Calculated properties

- rhombohedral Mg3Cd2Se5 (R-3m, rhombohedral): SOGGA heat of formation -0.90 eV/atom
- tetragonal TaNb5Fe2 (I4/mmm, tetragonal): DFT-PBEsol density 9.968 g/cm^3, average nearest-neighbor distance 2.708 Å, lattice parameter a 4.475 Å, cell parameter along the c axis 12.60 Å, mean distance between the iron site and the 8 closest atoms 2.684 Å